DFT results

non-crystalline In–Ga–Zn oxide with [In]:[Ga]:[Zn] = 1:3:2, nearest metal to an H on metal at interstitial H (charge -1) / LAK on r2SCAN geometries (remark: such values missed their lab check; a learned potential made the glass; some sites aren't minima in HSE06; some sites include a lasting rearrangement of the glass; most sites probably have a lower form) / absolute ⁶⁷Zn C_Q (mean of 14 sites where that metal is Zn): 22.7 MHz / smallest absolute ⁶⁷Zn quadrupole coupling constant C_Q among 14 sites occupied by Zn: 6.3 MHz / max abs(C_Q) of ⁶⁷Zn over 14 sites where the atom is Zn: 36.7 MHz / standard deviation (1σ) of the magnitude of the ⁶⁷Zn quadrupolar coupling constant C_Q over 14 Zn sites: 8.9 MHz / mean abs(C_Q) of ⁶⁷Zn over 11 sites coordinated by 3 O and 1 H: 23.1 MHz / mean abs(C_Q) of ⁶⁷Zn over 3 sites coordinated by 4 O and 1 H: 21.1 MHz
amorphous InGaZnO₄ cooled from the melt at 270 K/ps, metal with a share of the trapped electrons at an O vacancy holding one H (charge -1; with two electrons trapped on metals) / LAK on r2SCAN geometries (remark: such values missed their lab check; a learned potential made the glass; most sites may ionize in a larger cell; most sites include a lasting rearrangement of the glass; most sites are probably less stable than at charge +1) / absolute ⁶⁷Zn C_Q (mean of 11 sites where that metal is Zn): 23.4 MHz / smallest absolute ⁶⁷Zn quadrupole coupling constant C_Q among 11 sites occupied by Zn: 14.8 MHz / max abs(C_Q) of ⁶⁷Zn over 11 sites where the atom is Zn: 44.3 MHz / standard deviation (1σ) of the magnitude of the ⁶⁷Zn quadrupolar coupling constant C_Q over 11 Zn sites: 9.2 MHz